Q: What does DFT (r2SCAN) give for Ni6SnAs in P4/mmm?
A: The permittivity at 633 nm (ε1) is -13 and the permittivity at 633 nm (ε2) is 22.

Q: What does DFT (r2SCAN) give for Ni9SnGe2 in P4/mmm?
A: The permittivity at 633 nm (ε1) is -16 and the permittivity at 633 nm (ε2) is 24.

Task: estimate the DFT (r2SCAN) result for TiZr3O in Pm-3m.
Answer: permittivity at 633 nm (ε1) -0.67 and permittivity at 633 nm (ε2) 30

Task: estimate the r²SCAN+rVV10 result for AgEuFr2Br6 in Fm-3m.
Answer: permittivity at 633 nm (ε1) 3.0 and permittivity at 633 nm (ε2) 0.28